Formula	Symmetry	Case	Theory	Remark	Result
amorphous SiO2 with 4.1 OH per nm²	-	reaction O-H* + Hf(MeCp)2Me2 → O-Hf(MeCp)2Me* + CH4 (Hf(MeCp)2Me2 = dimethylbis(methylcyclopentadienyl)hafnium), 1.45 nm² cell, gas at 10 Pa	transition-state theory on ωB97M-V//r²SCAN+rVV10	r2SCAN+rVV10 missed its lab check on sticking probabilities; one patch of a glass that a learned potential made; the slab has a lower form	Arrhenius Ea of the reaction from the adsorbed state at 250 °C 0.58 eV; base-10 logarithm of the unimolecular rate constant from the adsorbed state in s⁻¹ at 250 °C 5.5; decadic logarithm of the reverse reaction rate constant, k in s⁻¹, at 250 °C -11.8; log10 of the reactive uptake coefficient at 250 °C -2.2
bare anatase TiO2(101)	-	reaction Ti(HCOO)3* + HCOOH(g) → Ti(HCOO)4* + H* (on O) at a top Ti atom (originally bonded to 5 O), 1.55 nm² cell	RPBE//r²SCAN+rVV10	not checked against measurements; a state may be metastable; the last uptake includes an O atom's return to its site	ligand uptake energy (negative = exothermic) -0.78 eV
adsorbate-free Ru (0001) facet	-	surface Ru atom (bonded to 9 Ru, and to Cl of the adsorbate; level with the adsorbate-free surface's top heavy atom; one of 2 alike) beside intact adsorbed Si(nPr)Cl3, 0.99 nm⁻² coverage	PBEsol ΔSCF on r²SCAN+rVV10 geometries	its lab check passed, but had no case like this; at best metastable, as a reacted form is lower	Ru 3d5/2 XPS peak position on a Fermi-referenced binding-energy scale calibrated with one measured line 279.73 eV; ΔBE(Ru 3d5/2) vs. the substrate peak -0.27 eV
diamond cubic Si	No. 227	Na interstitial complexed with substitutional Pt, total spin moment of 1 μB in the 0 charge state and 0 μB in the -1 charge state	DD-r²SCAN	the spin is unsure; from an extrapolated curve; such barriers missed their lab check, and real ones can be far lower	classical hole capture barrier at charge -1 from the configuration coordinate diagram 1.06 eV
adsorbate-free Mo (110) facet	-	Si atom (in ClSi; bonded to Cl, and to 4 Mo of the surface) of reacted SiCl4 (split into ClSi (on Mo) and 3 × Cl (on Mo)), 0.89 nm⁻² coverage	r²SCAN ΔSCF on r²SCAN+rVV10 geometries	its lab check passed, but had no case like this; other products may be lower	Si 2p3/2 XPS peak position on a Fermi-referenced binding-energy scale calibrated with one measured line 99.11 eV
TaN	No. 187	vacancy-assisted Ru migration, replacing nitrogen, with a nitrogen-site vacancy as its partner	optB86b-vdW on r²SCAN geometries	the same calculation in r2SCAN missed its lab check; may not be converged with the cell's size	Q at fixed vacancy concentration 1.56 eV
amorphous In-Ga-Zn oxide (In:Ga:Zn = 2:2:1)	-	O atom (bonded to 2 In and 2 Zn at 1.94 to 2.15 Å), defect-free, quenched sample 8	DFT (r2SCAN)	such values missed their lab check; a learned potential made the glass	¹⁷O NMR quadrupolar coupling parameter C_Q -2.69 MHz; asymmetry ηQ of the quadrupole coupling tensor 0.77
NH3 adlayer on the Si-terminated NbSi2(10-12) surface	-	slab cell with a surface area of 1.53 nm²	rev-vdW-DF2	not checked against measurements; the surface itself rearranges; at best metastable in rev-vdW-DF2	mean adsorption energy per adsorbate at 4.6 per nm² (negative values mean binding) -0.52 eV